Calculated properties

## reaction Al(Me-amd)(CH3)2* → Al(CH3)2* + Me-amd* on Ru(0001), Me-amd: N,N'-dimethylacetamidinate
harmonic transition-state theory on RPBE//rev-vdW-DF2 results
log10(k_rev/s⁻¹) at 300 °C, per site at unit coverages: 7.3
log10 of the reactive sticking coefficient at 300 °C: -9.6

## reaction MoOCl3(g) + NH3(g) → Mo(s) + 1/2 N2(g) + 1/2 O2(g) + 3 HCl(g)
CCSD(T) with measured sublimation enthalpies results
enthalpy of reaction at 298 K: 2.32 eV

## H-covered Si0.5Ge0.5(001)-2×1, strained to the lattice of Si (−2.0%), reaction BH3(g) + H* → BH2* + H2(g) (exchange with a surface group; the two bonds swap partners) at a surface Si atom, 2.36 nm² cell
transition-state theory on ωB97M-V//r²SCAN+rVV10 results
remark: not checked against measurements; one random arrangement of the alloy; other bonds change too
log₁₀ of the rate of crossing the barrier from the gas, per free site, in s⁻¹, at p = 1 Torr and T = 400 °C: 4.2
log₁₀ of the rate of crossing the barrier from the gas, per free site, in s⁻¹, at p = 1 Torr and T = 600 °C: 4.5
log₁₀ of the rate of crossing the barrier from the gas, per free site, in s⁻¹, at p = 1 Torr and T = 800 °C: 4.7
log₁₀ of the rate of crossing the barrier from the gas, per free site, in s⁻¹, at p = 1 Torr and T = 1000 °C: 4.9

## alpha-quartz GeO2 (P3121), Ru on Ge's site
DD-RSH-CAM results
ZPL (e⁻ capture at q = +1): 4.64 eV
reorganization energy for electron capture by the q = +1 defect: 1.08 eV
mean phonon energy ħω for electron capture at q = +1: 104 meV
lower limit of the Huang-Rhys parameter for electron capture at q = +1: 10.4
classical barrier for electron capture by multiphonon emission at a center of charge +1: 2.95 eV
photoluminescence peak energy for radiative recombination of a conduction-band electron with the defect in charge state +1: 3.57 eV

## β-Ga2O3 (C2/m), oxygen–gallium divacancy, charge 0, spin 1/2, on the Ga site with 4 O at a mean 1.84 Å and the O site with 3 Ga at a mean 1.91 Å, about Cs symmetry, nucleus: Ga with 4 O at 1.81 to 1.89 Å, 3.29 Å from the atom with the most spin, mean of 2 alike
r²SCAN on HSE06 geometries results
remark: the isotropic part lacks core polarization; in a test radical the isotropic part was over 25% off the all-electron value
⁶⁹Ga isotropic hyperfine coupling: -2.75 MHz
dipolar hyperfine coupling T(⁶⁹Ga) (A∥ = A_iso + 2T): 0.42 MHz

## third transition state in the aqueous cleavage of the Si-N bond of Si(OH)2-NH in the ring Si(OH)2NH(SiH2NH)3 (a cluster model of silicon nitride) by OH⁻, 3 further explicit waters, etchant at 1 mol/L, associative path; at this point: Si-N breaks and 2 H transfers
ωB97M-V/SMD//B3LYP-D4 results
Si–N(leaving group) Wiberg bond index: 0.33
intrinsic atomic orbital (IAO) charge on the Si center: 1.81 e
IAO partial charge of the leaving nitrogen atom: -0.95 e

## gas-phase dissociative electron attachment e⁻ + AlHEt2 → AlEt2 + H⁻
CCSD(T)//ωB97X-D3(BJ) results
remark: not checked against measurements
0 K thermochemical limit for the reaction: 2.89 eV

## gas-phase dissociative ionization e⁻ + TiCp2Me → TiCp2⁺ + CH3 + 2 e⁻
B2GP-PLYP-D3(BJ)//ωB97X-D3(BJ) results
remark: not checked against measurements
0 K thermochemical limit for the reaction: 7.85 eV